Computed values

Formula & Symmetry & Theory & Wavenumber of the lowest-lying optical phonon at the Brillouin zone centre (negative if imaginary) [cm⁻¹] \\
\hline
Hg1 Se2 Zn1 & P3m1, trigonal & PET-OMat-S (machine-learned potential) & 33.06 \\